DFT results

[RPBE] L12 Pt3Al (111) surface, 8.9-Å-thick slab (remark: doubtful: it includes the strain energy of another functional's geometry): surface energy = 1.4 J/m^2